At the r2SCAN molecular dynamics level, one impact of a neutral 50 eV Ar atom on β-Si3N4(0001) with 6.0 NH2 and 6.0 NH per nm² after 4.0 NH2 per nm² were exchanged for F (incident along the normal, on a line that passes 1.43 Å from F 0.2 Å below the top and 1.64 Å from H 0.8 Å below the top, slab at 0 K, depths below the host's highest atom, negative above it) (remark: one trajectory, not a mean) shows an instantaneous penetration depth of the projectile at 33.7 fs of 0.99 angstrom, an instantaneous penetration depth of the projectile at 74.9 fs of 1.94 angstrom, an instantaneous penetration depth of the projectile at 164.5 fs of 2.83 angstrom, an instantaneous penetration depth of the projectile at 238.1 fs of 2.22 angstrom and an instantaneous penetration depth of the projectile at 312.4 fs of 0.61 angstrom.